Simulation summary

gaseous C2F5Br (name: bromopentafluoroethane) was studied in binary-encounter-Bethe (BEB) theory on Hartree-Fock orbitals with an ωB97M-V threshold (remark: not checked against measurements), where its total electron-impact ionization cross section at 100 eV equals 10.5 Å², its total electron-impact ionization cross section at 200 eV equals 9.42 Å², its total electron-impact ionization cross section at 500 eV equals 6.13 Å² and its total electron-impact ionization cross section at 1000 eV equals 3.88 Å².
Within binary-encounter-Bethe (BEB) theory on Hartree-Fock orbitals with an ωB97M-V threshold, gaseous ZrF4(SMe2) (name: (dimethyl sulfide)tetrafluorozirconium) (remark: not checked against measurements; Hartree-Fock's electronic state may differ from DFT's) is found to have a total electron-impact ionization cross section at 100 eV of 15.0 Å², a total electron-impact ionization cross section at 200 eV of 13.0 Å², a total electron-impact ionization cross section at 500 eV of 8.21 Å² and a total electron-impact ionization cross section at 1000 eV of 5.13 Å².
Within binary-encounter-Bethe (BEB) theory on Hartree-Fock orbitals with an ωB97M-V threshold, gaseous WO2(OH)(OtBu) (name: (tert-butoxo)(hydroxo)dioxotungsten) (remark: not checked against measurements; Hartree-Fock's electronic state may differ from DFT's) is found to have a total electron-impact ionization cross section at 100 eV of 19.0 Å², a total electron-impact ionization cross section at 200 eV of 16.0 Å², a total electron-impact ionization cross section at 500 eV of 9.80 Å² and a total electron-impact ionization cross section at 1000 eV of 6.05 Å².
gaseous SiHMe3 (name: trimethylsilane) was studied in binary-encounter-Bethe (BEB) theory on Hartree-Fock orbitals with an ωB97M-V threshold (remark: not checked against measurements), where its total electron-impact ionization cross section at 100 eV equals 12.1 Å², its total electron-impact ionization cross section at 200 eV equals 9.36 Å², its total electron-impact ionization cross section at 500 eV equals 5.37 Å² and its total electron-impact ionization cross section at 1000 eV equals 3.22 Å².
gaseous MoCl5(NCO) (name: pentachloro(isocyanato)molybdenum) was studied in binary-encounter-Bethe (BEB) theory on Hartree-Fock orbitals with an ωB97M-V threshold (remark: not checked against measurements; Hartree-Fock's electronic state may differ from DFT's), where its total electron-impact ionization cross section at 100 eV equals 21.8 Å², its total electron-impact ionization cross section at 200 eV equals 17.5 Å², its total electron-impact ionization cross section at 500 eV equals 10.3 Å² and its total electron-impact ionization cross section at 1000 eV equals 6.28 Å².
Within binary-encounter-Bethe (BEB) theory on Hartree-Fock orbitals with an ωB97M-V threshold, gaseous CHF=CF (name: 1,2-difluorovinyl radical) (remark: not checked against measurements) is found to have a total electron-impact ionization cross section at 100 eV of 5.34 Å², a total electron-impact ionization cross section at 200 eV of 4.77 Å², a total electron-impact ionization cross section at 500 eV of 3.08 Å² and a total electron-impact ionization cross section at 1000 eV of 1.94 Å².
gaseous BHMeCl (name: chloro(methyl)borane) was studied in binary-encounter-Bethe (BEB) theory on Hartree-Fock orbitals with an ωB97M-V threshold (remark: not checked against measurements), where its total electron-impact ionization cross section at 100 eV equals 7.88 Å², its total electron-impact ionization cross section at 200 eV equals 6.14 Å², its total electron-impact ionization cross section at 500 eV equals 3.54 Å² and its total electron-impact ionization cross section at 1000 eV equals 2.13 Å².
gaseous BH2(OMe) (name: methoxyborane) was studied in binary-encounter-Bethe (BEB) theory on Hartree-Fock orbitals with an ωB97M-V threshold (remark: not checked against measurements), where its total electron-impact ionization cross section at 100 eV equals 6.52 Å², its total electron-impact ionization cross section at 200 eV equals 5.32 Å², its total electron-impact ionization cross section at 500 eV equals 3.18 Å² and its total electron-impact ionization cross section at 1000 eV equals 1.95 Å².
gaseous RuF2Cl2 (name: dichlorodifluororuthenium) was studied in binary-encounter-Bethe (BEB) theory on Hartree-Fock orbitals with an ωB97M-V threshold (remark: not checked against measurements; Hartree-Fock's electronic state may differ from DFT's; a ground state's spin is unsure), where its total electron-impact ionization cross section at 100 eV equals 11.1 Å², its total electron-impact ionization cross section at 200 eV equals 9.50 Å², its total electron-impact ionization cross section at 500 eV equals 5.93 Å² and its total electron-impact ionization cross section at 1000 eV equals 3.69 Å².
gaseous WCl5(OH) (name: pentachloro(hydroxo)tungsten) was studied in binary-encounter-Bethe (BEB) theory on Hartree-Fock orbitals with an ωB97M-V threshold (remark: not checked against measurements; Hartree-Fock's electronic state may differ from DFT's), where its total electron-impact ionization cross section at 100 eV equals 19.5 Å², its total electron-impact ionization cross section at 200 eV equals 15.5 Å², its total electron-impact ionization cross section at 500 eV equals 9.10 Å² and its total electron-impact ionization cross section at 1000 eV equals 5.51 Å².
Within binary-encounter-Bethe (BEB) theory on Hartree-Fock orbitals with an ωB97M-V threshold, gaseous HO2 (name: hydroperoxyl radical) (remark: not checked against measurements) is found to have a total electron-impact ionization cross section at 100 eV of 3.14 Å², a total electron-impact ionization cross section at 200 eV of 2.81 Å², a total electron-impact ionization cross section at 500 eV of 1.82 Å² and a total electron-impact ionization cross section at 1000 eV of 1.14 Å².
Within binary-encounter-Bethe (BEB) theory on Hartree-Fock orbitals with an ωB97M-V threshold, gaseous SiHMeCl2 (name: dichloro(methyl)silane) (remark: not checked against measurements) is found to have a total electron-impact ionization cross section at 100 eV of 11.5 Å², a total electron-impact ionization cross section at 200 eV of 8.93 Å², a total electron-impact ionization cross section at 500 eV of 5.11 Å² and a total electron-impact ionization cross section at 1000 eV of 3.06 Å².
gaseous BH3(NHMe2) (name: (dimethylamine)trihydridoboron) was studied in binary-encounter-Bethe (BEB) theory on Hartree-Fock orbitals with an ωB97M-V threshold (remark: not checked against measurements), where its total electron-impact ionization cross section at 100 eV equals 10.8 Å², its total electron-impact ionization cross section at 200 eV equals 8.48 Å², its total electron-impact ionization cross section at 500 eV equals 4.93 Å² and its total electron-impact ionization cross section at 1000 eV equals 2.98 Å².
gaseous AlCl3(py) (name: trichloro(pyridine)aluminium) was studied in binary-encounter-Bethe (BEB) theory on Hartree-Fock orbitals with an ωB97M-V threshold (remark: not checked against measurements), where its total electron-impact ionization cross section at 100 eV equals 21.9 Å², its total electron-impact ionization cross section at 200 eV equals 17.3 Å², its total electron-impact ionization cross section at 500 eV equals 10.0 Å² and its total electron-impact ionization cross section at 1000 eV equals 6.06 Å².
Within binary-encounter-Bethe (BEB) theory on Hartree-Fock orbitals with an ωB97M-V threshold, gaseous ZrF4(PH3) (name: tetrafluoro(phosphine)zirconium) (remark: not checked against measurements; Hartree-Fock's electronic state may differ from DFT's) is found to have a total electron-impact ionization cross section at 100 eV of 10.8 Å², a total electron-impact ionization cross section at 200 eV of 9.54 Å², a total electron-impact ionization cross section at 500 eV of 6.13 Å² and a total electron-impact ionization cross section at 1000 eV of 3.86 Å².
Within binary-encounter-Bethe (BEB) theory on Hartree-Fock orbitals with an ωB97M-V threshold, gaseous SO(OH)2 (name: sulfurous acid) (remark: not checked against measurements) is found to have a total electron-impact ionization cross section at 100 eV of 7.16 Å², a total electron-impact ionization cross section at 200 eV of 6.20 Å², a total electron-impact ionization cross section at 500 eV of 3.89 Å² and a total electron-impact ionization cross section at 1000 eV of 2.42 Å².